[r2SCAN] HgInF in P4/nmm: cell volume per atom = 22 Å3/atom
[r2SCAN] Mn₄Pd₁₅Au in P4/mmm: E_f = -0.3 eV atom⁻¹
[r2SCAN] HfCoAl2 in Cmcm: L* = 78, a* value = 1, CIELAB yellow-blue coordinate b* = 2, C* (CIELAB color) = 2
[r2SCAN] Zr₃InN in P4/mbm: 2p orbital population per N atom (occupied states) = 4.1, occupied N 2p band center relative to the Fermi level = -4.97 eV